Computed values

crystal & symmetry & method & remark & magnetization M [Bohr magnetons per atom] & expt. \\
\hline
uranium nickel silicide UNiSi$_2$ & Cmcm & r²SCAN & - & 0.00 & saturation moment per atom 0.28 μB (CeNiSi2 type) \\
NaMgSb & P63/mmc & HSEsol & - & 0.00 & - \\
CaCuH3 & Pm-3m & r²SCAN & - & 0.00 & - \\
RbCrI3 & P-1 & r²SCAN+U+rVV10 & - & 0.00 & - \\
calcium actinium vanadium oxide CaAcV$_2$O$_6$ & Pmc2$_1$ & r²SCAN & the magnetic order is undecided & 0.00 & - \\
niobium nickel phosphide NbNiP & P$\bar{6}$2m & r²SCAN & - & 0.00 & - \\
Al2SiC3 & P63mc & PBE & - & 0.00 & - \\
BaB2O4 & Aea2 & r²SCAN & - & 0.00 & - \\
Sr3PbMn4O12 & Im-3m & r²SCAN+U & - & 0.00 & - \\
thorium selenide ThSe$_3$ & Pnma & r²SCAN & - & 0.00 & - \\
NaTcH8 & Amm2 & r²SCAN & - & 0.00 & - \\
cassiterite (SnO$_2$) & - & HSE06 & - & 0.00 & - \\